First-principles data

DFT-r2SCAN gives Ba substituting for K in KAuBr6 in P-1 (1 in 4) a lattice constant a of 5.209 Å, a lattice constant b of 7.251 Å, a lattice constant c of 7.781 Å, a mean distance from the doped site to its 10 nearest neighbours of 3.497 Å and a change in volume per atom of -0.740 %.
r2SCAN-L predicts that HfTiZr6Pd4 in I4mm, tetragonal has a formation energy of -0.44 eV/atom.
DFT-HSE06 predicts that the neutral Al_Ru defect in TiRuNiAl in F-43m, cubic (pure-element reservoirs, 32-atom supercell) (remark: doubtful: it includes the strain energy of another functional's geometry) has a formation energy of 1.83 eV.
DFT-r2SCAN predicts that MgZnGa4O8 in R3m, rhombohedral has a lattice constant a of 5.878 Å and a lattice constant c of 14.34 Å.